Computed values

* La2O3 (space group R-3, rhombohedral): HSE (remark: doubtful: it includes the strain energy of another functional's geometry) ΔE relative to P-3m1 82.37 meV per atom
* ScAgTe2 (space group R3m, rhombohedral): DFT-LDA ΔE relative to P-3m1 18.45 meV per atom
* SrAg2Se2 (space group I4/mmm, tetragonal): DFT-LDA (remark: doubtful: it includes the strain energy of another functional's geometry) ΔE relative to P-3m1 44.65 meV per atom
* GeP (space group R-3m): DFT-LDA (remark: doubtful: it includes the strain energy of another functional's geometry) ΔE relative to P-3m1 17.69 meV per atom
* Hf2N (space group Pnnm, orthorhombic): HSE12s (remark: doubtful: it includes the strain energy of another functional's geometry) ΔE relative to P-3m1 16.85 meV per atom
* Nb2C (space group Pnnm, orthorhombic): MACE-MPA-0 (machine-learned potential) ΔE relative to P-3m1 19.33 meV per atom
* MgZn2O3 (space group Immm): rigid-ion Morse (force field) ΔE relative to P-3m1 0.25 meV per atom